Computed values

CsLiCeS3 (P21/m) by r2SCAN+rVV10 → bulk modulus 29 GPa
CaLaNi6Pd2B2 (P6/mmm) by DFT (r2SCAN) → bulk modulus 150 GPa
As3La6P2S (C2/m) by r2SCAN+rVV10 → bulk modulus 77 GPa
Ca2Ni2Au (Immm) by DFT (r2SCAN) → bulk modulus 78 GPa
BaCaMg (Imma) by DFT (r2SCAN) → bulk modulus 16 GPa
Fe4Ni7Rh (P-1) by DFT (r2SCAN) → bulk modulus 200 GPa
Al4Co2Fe (I4/mmm) by DFT (r2SCAN) → bulk modulus 133 GPa
Pt6ScTa (P4/mmm) by DFT (r2SCAN) → bulk modulus 247 GPa